DFT results

amorphous InGaZnO4 (cooled at 3 K/ps), Zn atom (neighbours O at 1.95, 1.97 and 2.03 Å; H at 1.61 Å; nearest metal Zn at 2.80 Å; 1.61 Å from the defect) at interstitial H (charge -1; as H on metal; nearest metals Zn at 1.6 Å, Zn at 1.9 Å, In at 2.5 Å, Zn at 2.7 Å and In at 2.8 Å) / r2SCAN meta-GGA (remark: not checked against measurements; a learned potential made the glass; usually not the lowest form at this charge; includes a lasting rearrangement of the glass; without the cell's charged background, about 0.2 eV higher per unit of positive charge; with the core hole its sign may differ) / initial-state Zn 1s core-level binding energy shift relative to the Zn average in the defect-free film: 0.35 eV / Zn 1s BE shift (initial state only, same atom, defective minus pristine): 0.04 eV
(2×2)-O_hcp/Ru(0001) at θ_O = 0.25, C atom (in C2H5; bonded to 2 H and C, and to Ru of the surface) of reacted GaEt3 (split into C4H10Ga (on Ru) and C2H5 (on Ru)), adsorbed at a surface density of 0.99 × 10¹⁴ per cm² / PBEsol ΔSCF on r²SCAN+rVV10 geometries (remark: its lab check passed, but had no case like this; other products may be lower) / binding energy E<sub>b</sub> of the carbon 1s level with respect to the Fermi energy after calibration to one experimental line: 282.89 eV
amorphous hydrogenated silicon carbonitride (a-SiCN:H) containing 39 at.% hydrogen (Si<sub>36</sub>N<sub>22</sub>C<sub>28</sub>H<sub>54</sub> model), one CO2 molecule / r²SCAN on r²SCAN+rVV10 geometries (remark: not checked against measurements; the glass is a bond-switching model; for the intact gas, which may also react with the glass) / energy of solution at the energetically preferred site (w.r.t. the free gas, negative means bound, median of 5 model cells): -0.18 eV
Cl⁻ + MoCl(CO)⁺ ion-pair channel of gas-phase MoCl<sub>2</sub>(CO) under electron impact / PBE0-D3(BJ)//ωB97X-D3(BJ) (remark: not checked against measurements; a ground state's spin is unsure) / 0 K thermochemical limit for the reaction: 8.09 eV
a free-standing (011) film of 8 cation layers cut from polar orthorhombic (Pca21) HfO2, polar axis c, at +3% biaxial strain, with 1 × (OH⁻ added on the positive face and H⁺ added on the negative face) per 39 Å² cell / r²SCAN+rVV10 (remark: not checked against measurements; sensitive to the arrangement of H) / vacuum-level shift on going from the negatively to the positively polarised face: 1.80 eV
dissociation of adsorbed SiHCl<sub>2</sub> into SiHCl* and Cl* on Si-terminated t-MoSi<sub>2</sub>(112) (tetragonal) / rev-vdW-DF2 (remark: this method missed its lab check; no saddle, as the path falls straight to the products) / energy barrier of the proposed pathway from the adsorbed reactant: 0.12 eV
the gas-phase dissociative electron attachment e⁻ + GeMe3(NH2) → GeMe3 + NH2⁻ / ωB97M-V//ωB97X-D3(BJ) (remark: not checked against measurements) / 0 K thermochemical limit for the reaction: 3.12 eV
H<sub>2</sub>S⁺ + O + 2e⁻ channel in electron ionization of gaseous S(O)H<sub>2</sub> / CCSD(T)//ωB97X-D3(BJ) (remark: not checked against measurements) / 0 K thermochemical limit for the reaction: 13.07 eV
the gas-phase ligand exchange RuF5 + Al(CH3)3 → Ru(CH3)F4 + Al(CH3)2F / CCSD(T)//ωB97X-D3(BJ) (remark: not checked against measurements) / enthalpy of reaction at 298 K: -319.4 kJ mol⁻¹
amorphous SiO<sub>2</sub> with 4.1 OH/nm², band of the bend of OH bonded to Si (the highest in wavenumber of 3 such; one mode per cell) at the reacting site before the step O-H* + SiH3(NiPr2) → O-SiH3* + HNiPr2, in-plane cell area of 1.5 nm² / rev-vdW-DF2 (remark: not checked against measurements; one small patch, and a learned potential made the glass) / out-of-plane IR intensity per cell: 25 km/mol
the reaction Al(N(CH3)2)3* → Al(N(CH3)2)2* + N(CH3)2* on Al-terminated γ-TiAl(110) / rev-vdW-DF2 / Al–N distance in the transition state, breaking bond: 2.90 angstrom / absolute value of the transition-state imaginary frequency, frozen slab: 82 1/cm / net adsorbate charge at the transition state from Bader analysis: -1.60 e / ZPE difference between transition state and initial state: -0.01 eV
TiN(111) terminated by a full O overlayer where the next N plane would sit, with one H per three O, reaction O-H* + RuCp2 → O-Ru(C5H5)* + CpH (RuCp2 = bis(cyclopentadienyl)ruthenium), A = 0.93 nm² per cell / r²SCAN+rVV10 / final-state (FS) bond length of the new Ru–O bond: 2.20 angstrom
Ta(NH)Br* → Ta(HBr)N* on the N-terminated ε-TaN(10-11) surface / RPBE//rev-vdW-DF2 / activation barrier relative to the adsorbed reactant: 3.02 eV
V_O centre in the near-interface region of the SiO<sub>2</sub>/4H-SiC(11-20) system, 0.6 Å from interface 1 in a-SiO<sub>2</sub>, coordinated by 2 Si / HSE06 hybrid DFT (remark: one site in one model; this method missed its lab check; includes rebonding) / optical transition level for charge +2 → +1 above E<sub>V</sub> of 4H-SiC: 1.87 eV / relaxation energy after the vertical transition from charge +2 to +1: 1.87 eV / ΔQ between the relaxed geometries of charge states +2 and +1: 5.3 amu^½ Å
Al3Sc, (223) surface, L12 structure, unreconstructed, vicinal to (111), lowest-energy edge termination in PBEsol at midway chemical potentials, whose least coordinated atom is Sc with 7 neighbours, with 0.33 more Sc atoms per period than the crystal and its terraces would have / LDA on rescaled PBEsol geometries (remark: not checked against measurements) / γ<sub>surf</sub> (chemical potentials midway between the pure elements' limits): 1.59 J/m²
Cu (copper) [#225], Ag<sub>Cu</sub> defect / r2SCAN meta-GGA (remark: the same calculation in PBEsol missed its lab check) / isotropic elastic dipole (positive for lattice expansion): 6.3 eV